Simulation summary

PBEsol+DMFT gives Si(Ga) in GaCo2Cr (Fm-3m) (1 in 8) a largest lasting moment of a d shell in the paramagnet of 2.730 μB and a largest instantaneous moment of a d shell of 3.168 μB. PBEsol+DMFT gives Mn(Nb) in NbTa2CrC4 (R3m) (1 in 4) a largest lasting moment of a d shell in the paramagnet of 2.540 μB and a largest instantaneous moment of a d shell of 2.975 μB. PBEsol+DMFT predicts that a (0001) slab of Al2Ga2Co3 (R-3m) (12.8 Å film) has a largest lasting moment of a d shell in the paramagnet of 0.197 μB, a largest instantaneous moment of a d shell of 1.349 μB and a mass enhancement of the quasiparticles of 1.330. PBEsol+DMFT gives CsMnF4 (P4/n) a largest lasting moment of a d shell in the paramagnet of 3.925 μB and a largest instantaneous moment of a d shell of 3.977 μB. PBEsol+DMFT predicts that MnAgSe2 (R3m) (remark: not the ground state) has a largest lasting moment of a d shell in the paramagnet of 3.796 μB and a largest instantaneous moment of a d shell of 3.941 μB. PBEsol+DMFT predicts that BaMnAs2O8 (C2/m) (remark: not the ground state) has a largest lasting moment of a d shell in the paramagnet of 2.953 μB and a largest instantaneous moment of a d shell of 3.148 μB. PBEsol+DMFT predicts that a (10-10) slab of SnMn3 (P6_3/mmc) (13.9 Å film) has a largest lasting moment of a d shell in the paramagnet of 2.692 μB and a largest instantaneous moment of a d shell of 3.106 μB. PBEsol+DMFT gives the (110) surface of RuIr5 (P4/mmm) (7.6 Å film) a largest lasting moment of a d shell in the paramagnet of 0.260 μB, a largest instantaneous moment of a d shell of 1.635 μB and a mass enhancement of the quasiparticles of 1.042. PBEsol+DMFT gives the (010) surface of La5FeAg2 (Pbam) (12.2 Å film) a largest lasting moment of a d shell in the paramagnet of 0.127 μB, a largest instantaneous moment of a d shell of 1.708 μB and a mass enhancement of the quasiparticles of 1.031. PBEsol+DMFT predicts that a slab cut parallel to the (100) plane of Al2GaPdLa (about 9 Å thick ({100} on the underlying tetragonal axes), with In for the outermost Al) has a largest lasting moment of a d shell in the paramagnet of 0.013 μB, a largest instantaneous moment of a d shell of 0.700 μB and a mass enhancement of the quasiparticles of 1.002. PBEsol+DMFT predicts that a neutral Co vacancy in TiCo4Pt (F-43m) (24-atom cell) has a largest lasting moment of a d shell in the paramagnet of 0.836 μB and a largest instantaneous moment of a d shell of 1.618 μB. PBEsol+DMFT gives Na2FeBr4 (Cmmm) a largest lasting moment of a d shell in the paramagnet of 3.893 μB and a largest instantaneous moment of a d shell of 3.907 μB. PBEsol+DMFT gives a (11-20) slab of FeNaH3 (P6_3/mmc) (10.0 Å film) a largest lasting moment of a d shell in the paramagnet of 1.406 μB and a largest instantaneous moment of a d shell of 1.990 μB. PBEsol+DMFT gives TiCu2Li2S4 (I-42m) a largest lasting moment of a d shell in the paramagnet of 0.000 μB and a largest instantaneous moment of a d shell of 1.516 μB. PBEsol+DMFT predicts that Au3V (Pmmn) has a largest lasting moment of a d shell in the paramagnet of 2.722 μB and a largest instantaneous moment of a d shell of 3.066 μB. PBEsol+DMFT predicts that v(Mn)× in Ni5MnP (P4/mmm) (28-atom cell) has a largest lasting moment of a d shell in the paramagnet of 3.672 μB and a largest instantaneous moment of a d shell of 3.811 μB. PBEsol+DMFT predicts that a (0 0 1) slab of TiNdGe (P4/nmm) (7.8 Å film) has a largest lasting moment of a d shell in the paramagnet of 0.435 μB, a largest instantaneous moment of a d shell of 1.657 μB and a mass enhancement of the quasiparticles of 1.470. PBEsol+DMFT gives v(Fe)× in GaFe4Sc (F-43m) (24-atom cell) a largest lasting moment of a d shell in the paramagnet of 1.564 μB and a largest instantaneous moment of a d shell of 2.270 μB. PBEsol+DMFT predicts that a (10-11) slab of In2Ti3 (R-3m) (7.8 Å film) has a largest lasting moment of a d shell in the paramagnet of 0.605 μB, a largest instantaneous moment of a d shell of 1.758 μB and a mass enhancement of the quasiparticles of 1.453. PBEsol+DMFT gives a (1 0 1) slab of FePdOTe (P4/nmm) (3.5 Å film) (remark: doubtful: the cells may differ in a second way, such as a distortion that only some of them made, so their differences needn't come from the stated change) a largest lasting moment of a d shell in the paramagnet of 3.402 μB and a largest instantaneous moment of a d shell of 3.498 μB. PBEsol+DMFT gives Ni2BiSbP2 (P21) a largest lasting moment of a d shell in the paramagnet of 0.032 μB, a largest instantaneous moment of a d shell of 1.019 μB and a mass enhancement of the quasiparticles of 1.101. PBEsol+DMFT gives a (0 1 0) slab of NiHf2P (P2_1/m) (5.3 Å film) a largest lasting moment of a d shell in the paramagnet of 0.089 μB, a largest instantaneous moment of a d shell of 1.064 μB and a mass enhancement of the quasiparticles of 1.070. PBEsol+DMFT predicts that Al2RhIr (Fm-3m) has a largest lasting moment of a d shell in the paramagnet of 0.055 μB, a largest instantaneous moment of a d shell of 1.130 μB and a mass enhancement of the quasiparticles of 1.056. PBEsol+DMFT gives ZrFe2Al (Immm) a largest lasting moment of a d shell in the paramagnet of 0.473 μB, a largest instantaneous moment of a d shell of 1.744 μB and a mass enhancement of the quasiparticles of 1.581. PBEsol+DMFT predicts that C(P) (9-fold site) in Co6MgP4 (P-6m2) (1 in 12) has a largest lasting moment of a d shell in the paramagnet of 0.156 μB and a largest instantaneous moment of a d shell of 1.386 μB. PBEsol+DMFT gives Sc2Fe3Al (P63/mmc) a largest lasting moment of a d shell in the paramagnet of 0.954 μB, a largest instantaneous moment of a d shell of 1.980 μB and a mass enhancement of the quasiparticles of 2.371. PBEsol+DMFT gives a (11-20) slab of RuLa2Si (R3m) (4.2 Å film) a largest lasting moment of a d shell in the paramagnet of 0.113 μB, a largest instantaneous moment of a d shell of 1.485 μB and a mass enhancement of the quasiparticles of 1.041. PBEsol+DMFT predicts that Ti6In2N (Fm-3m) has a largest lasting moment of a d shell in the paramagnet of 0.320 μB, a largest instantaneous moment of a d shell of 1.659 μB and a mass enhancement of the quasiparticles of 1.371. PBEsol+DMFT gives a (0001) slab of 1T-NiLi2O2 (4.9 Å film) a largest lasting moment of a d shell in the paramagnet of 1.890 μB and a largest instantaneous moment of a d shell of 1.918 μB. PBEsol+DMFT predicts that Ni substituting for Fe in Nb2FePd (P4/mmm) (25% Ni) has a largest lasting moment of a d shell in the paramagnet of 0.562 μB and a largest instantaneous moment of a d shell of 1.840 μB. PBEsol+DMFT predicts that W(Ir) in L12 Ir3Ti (Pm-3m) (16.7% W) has a largest lasting moment of a d shell in the paramagnet of 0.075 μB and a largest instantaneous moment of a d shell of 1.575 μB. PBEsol+DMFT predicts that AuV4C2S (P-6m2) has a largest lasting moment of a d shell in the paramagnet of 0.197 μB and a largest instantaneous moment of a d shell of 1.806 μB.